Calculated properties

formula	space group	functional	result
GaV2Te4	C2/m	r²SCAN+rVV10	shear modulus G 21.4 GPa; modulus of elasticity in tension 55.5 GPa; Poisson's ratio (μ) 0.30; mass per unit volume 6.31 g/cc; modulus of hydrostatic compression 44.9 GPa; Ranganathan–Ostoja-Starzewski anisotropy index 1.3
ordered ZnSnSb0.5P1.5	C2	r²SCAN+rVV10	bulk elastic modulus 68 GPa
Ag7PbF12	Cm	r2SCAN	Bader partial charge averaged over Ag sites 0.99 e; Bader partial charge averaged over Pb sites 1.61 e; Bader partial charge averaged over F sites -0.71 e
(NH4)2SnP4O13	P-1	r²SCAN+rVV10	per-atom electron population of the occupied N(2p) states 4.2; occupied N 2p band center relative to the valence band maximum -6.07 eV; per-atom electron population of the occupied H(1s) states 0.5; occupied H 1s band center relative to the valence band maximum -6.19 eV; per-atom electron population of the occupied Sn(5s) states 0.6; occupied Sn 5s band center relative to the valence band maximum -8.14 eV